Computed values

When V_O defect in the interface region of a-Al₂O₃ on a-InGaZn₄O₇ (1.3 Å into the amorphous Al2O3 from interface 2, total charge +2, reaction: H in the O vacancy + H on a nearby anion → the vacancy + H2) is calculated with HISS + transition-state theory with a kT/h prefactor (remark: one path at one site in one model; may include a change elsewhere in the stack; the reactants have a lower arrangement; not checked against measurements), the log10(kf/s⁻¹) with zero-point energy correction at 125 °C is 5.8 and the log10(kf/s⁻¹) with zero-point energy correction at 400 °C is 8.9. We ran HSE06 + transition-state theory with a kT/h prefactor on a C dangling bond (backed by three Si) near the interface of SiO2 on the polar faces of 4H-SiC (model 4) (0.8 Å into the 4H-SiC from interface 2, the C face, (000-1), of 4H-SiC against SiO2, total charge 0, reaction: C• + H2 → C-H + H) (remark: one path at one site in one model; this method missed its lab check) and found that its log10(kf/s⁻¹) with zero-point energy correction at 125 °C is 7.3, its log10(kf/s⁻¹) with zero-point energy correction at 400 °C is 9.8, its log10 of the ZPE-corrected reverse rate constant in s⁻¹ at 125 °C is 6.4 and its log10 of the ZPE-corrected reverse rate constant in s⁻¹ at 400 °C is 9.3. When V_O defect in the interface region of a-HfO₂ on a-Al₂O₃ (0.9 Å into the amorphous HfO2 from interface 1, total charge 0, reaction: among the atoms of the O vacancy + H2, a step that breaks Hf-H, Hf-H and Al-H and forms Hf-H, Hf-H and Al-H) is calculated with HSE06 + transition-state theory with a kT/h prefactor (remark: one path at one site in one model; a more direct path may be much lower; not checked against measurements), the log10(kf/s⁻¹) with zero-point energy correction at 125 °C is -9.3, the log10(kf/s⁻¹) with zero-point energy correction at 400 °C is 0.0, the log10 of the ZPE-corrected reverse rate constant in s⁻¹ at 125 °C is -9.3 and the log10 of the ZPE-corrected reverse rate constant in s⁻¹ at 400 °C is 0.0. When an As DB with one Al, one Ga and one In back bond near the Al₂O₃/As-terminated In₀.₅Ga₀.₅As(001) interface (1.1 Å into the In0.5Ga0.5As from interface 1, the upper As-terminated (001) face of In0.5Ga0.5As against Al2O3, total charge 0, reaction: among the atoms of As• + H2O, a step that breaks O-H and forms As-H) is calculated with r2SCAN+rVV10 + transition-state theory with a kT/h prefactor (remark: one path at one site in one model; a more direct path may be much lower; may include a change elsewhere in the stack; not checked against measurements), the log10(kf/s⁻¹) with zero-point energy correction at 125 °C is 10.6 and the log10(kf/s⁻¹) with zero-point energy correction at 400 °C is 11.8. We ran HISS + transition-state theory with a kT/h prefactor on normal In-O bond near the interface of a-SiO₂ on a-InGaZnO₄ (1.8 Å into the amorphous InGaZnO4 from interface 1, total charge 0, reaction: among the atoms of In-O + HF, a step that breaks In-O, In-O, Zn-O, Zn-F, Zn-O and O-H and forms In-O, In-F, Zn-O, Zn-O and O-H) (remark: one path at one site in one model; a more direct path may be much lower; may include a change elsewhere in the stack; not checked against measurements) and found that its log10(kf/s⁻¹) with zero-point energy correction at 125 °C is 0.3, its log10(kf/s⁻¹) with zero-point energy correction at 400 °C is 5.7, its log10 of the ZPE-corrected reverse rate constant in s⁻¹ at 125 °C is -2.1 and its log10 of the ZPE-corrected reverse rate constant in s⁻¹ at 400 °C is 4.3. When V_O near an interface of Hf₀.₅Zr₀.₅O₂/SiO₂/Si(001) (4.6 Å into the amorphous Hf0.5Zr0.5O2 from interface 2, the first interface of SiO2 with Hf0.5Zr0.5O2, total charge +1, reaction: H in the O vacancy → the vacancy + H on a nearby anion) is calculated with r2SCAN + transition-state theory with a kT/h prefactor (remark: one path at one site in one model; an end point may not be fully relaxed; the reactants have a lower arrangement; not checked against measurements), the log10(kf/s⁻¹) with zero-point energy correction at 125 °C is -10.4 and the log10(kf/s⁻¹) with zero-point energy correction at 400 °C is -0.6. When V_O defect in the interface region of a-Al₂O₃ on a-In₃GaZn₂O₈ (5.1 Å into the amorphous Al2O3 from interface 2, total charge 0, reaction: the O vacancy + H2 → 2 H on its cations) is calculated with HISS + transition-state theory with a kT/h prefactor (remark: one path at one site in one model; not checked against measurements), the log10(kf/s⁻¹) with zero-point energy correction at 125 °C is 0.8, the log10(kf/s⁻¹) with zero-point energy correction at 400 °C is 6.0, the log10 of the ZPE-corrected reverse rate constant in s⁻¹ at 125 °C is -9.2 and the log10 of the ZPE-corrected reverse rate constant in s⁻¹ at 400 °C is 0.1. We ran LC-ωPBE + transition-state theory with a kT/h prefactor on an Si2=N• dangling bond near the Si₃N₄/polar Al₀.₂₅Ga₀.₇₅N interfaces (2.4 Å into the amorphous Si3N4 from interface 2, the N face, (000-1), of Al0.25Ga0.75N against Si3N4, total charge 0, reaction: N• + H2 → N-H + H) (remark: one path at one site in one model; the released atom ends up bonded, not free; not checked against measurements) and found that its log10(kf/s⁻¹) with zero-point energy correction at 125 °C is 1.6 and its log10(kf/s⁻¹) with zero-point energy correction at 400 °C is 6.5. We ran HISS + transition-state theory with a kT/h prefactor on a regular Hf-O bond near the interface of amorphous HfO2 on amorphous InGaZnO4 (2.3 Å into the amorphous HfO2 from interface 1, total charge 0, reaction: Hf-O + H2 → Hf-H + H-O) (remark: one path at one site in one model; not checked against measurements) and found that its log10(kf/s⁻¹) with zero-point energy correction at 125 °C is 8.3, its log10(kf/s⁻¹) with zero-point energy correction at 400 °C is 10.4, its log10 of the ZPE-corrected reverse rate constant in s⁻¹ at 125 °C is 7.9 and its log10 of the ZPE-corrected reverse rate constant in s⁻¹ at 400 °C is 10.2. We ran HSE06 + transition-state theory with a kT/h prefactor on a regular Al-O bond near the interface of Al2O3 on Ga-terminated GaAs(001) (1.2 Å into the amorphous Al2O3 from interface 1, the upper cation-terminated (001) face of GaAs against Al2O3, total charge 0, reaction: Al-O + H2O → Al-OH + H-O) (remark: one path at one site in one model; not checked against measurements) and found that its log10(kf/s⁻¹) with zero-point energy correction at 125 °C is 2.3 and its log10(kf/s⁻¹) with zero-point energy correction at 400 °C is 6.8. When V_O defect in the interface region of a-HfO₂ on a-In₂O₃ (1.3 Å into the amorphous In2O3 from interface 1, total charge +2, reaction: H in the O vacancy + H on a nearby anion → the vacancy + H2) is calculated with r2SCAN + transition-state theory with a kT/h prefactor (remark: one path at one site in one model; the reactants have a lower arrangement; not checked against measurements), the log10(kf/s⁻¹) with zero-point energy correction at 125 °C is 8.4 and the log10(kf/s⁻¹) with zero-point energy correction at 400 °C is 10.5. When Si dangling bond (two Si and one O back bonds) near the interface of HfO₂ on Si(001) with a SiO₂ interlayer (0.5 Å into the Si from interface 4, the lower (001) face of Si against SiO2, total charge 0, reaction: Si• + H2O → Si-OH + H) is calculated with HISS + transition-state theory with a kT/h prefactor (remark: one path at one site in one model; the molecule starts bonded to another atom; the released atom ends up bonded, not free; not checked against measurements), the log10(kf/s⁻¹) with zero-point energy correction at 125 °C is -4.9 and the log10(kf/s⁻¹) with zero-point energy correction at 400 °C is 2.6.